Simulation summary

Within r2SCAN ΔSCF on r2SCAN+rVV10 geometries, an F atom (in F4W; bonded to W; one of 2 alike) of the adsorbed product of the step O-H* + O-WF5* → (O)2WF4* + HF (earlier: WF6 binds at O-H and loses F as HF) on α-cristobalite SiO2(101) with 4.9 single silanols per nm² (coverage 0.61 per nm²) (remark: not checked against measurements; the product may have lower forms) is found to have an initial-state part of the F 1s shift (relative to F bonded to W in gaseous WF6) of -1.00 eV.
An F atom (in ClF; bonded to Cl) of reacted ClF3 (split into ClF (on La) and 2 × F (on La)) on unfunctionalized (0001) face of hexagonal La₂O₃ (adsorbate coverage of 0.83 per nm²) was studied in r2SCAN ΔSCF on r2SCAN+rVV10 geometries (remark: not checked against measurements; other products may be lower), where its initial-state part of the F 1s shift (relative to F bonded to Cl in gaseous ClF3, a mean over 3 such atoms) equals -0.99 eV.
An F atom (in F5W; bonded to W; F-W 1.87 Å) of the adsorbed product of the step WF6 → WF5* + F* on ZnO(101̄0) (wurtzite, clean surface) (adsorbate coverage of 0.75 per nm²) was studied in r2SCAN ΔSCF on r2SCAN+rVV10 geometries (remark: not checked against measurements; the product may have lower forms), where its initial-state part of the F 1s shift (relative to F bonded to W in gaseous WF6) equals -1.59 eV.
Within r2SCAN ΔSCF on r2SCAN+rVV10 geometries, an F atom (bonded to W; F-W 1.83 Å; one of 2 alike) of intact adsorbed WF6 on clean monoclinic ZrO₂(1̄11) surface (adsorbate coverage of 0.75 per nm²) (remark: not checked against measurements; at best metastable, as a reacted form is lower) is found to have an initial-state part of the F 1s shift (relative to F bonded to W in gaseous WF6) of -0.74 eV.
An F atom (bonded to S; F-S 1.60 Å) of intact adsorbed SF4 on bare α-Al2O3(0001) (coverage 0.73 per nm²) was studied in r2SCAN ΔSCF on r2SCAN+rVV10 geometries (remark: not checked against measurements; partly dissociated, with a bond stretched by over 18%; at best metastable, as a reacted form is lower), where its initial-state part of the F 1s shift (relative to F bonded to S in gaseous SF4, 1.56 Å from its heavy neighbour) equals -0.50 eV.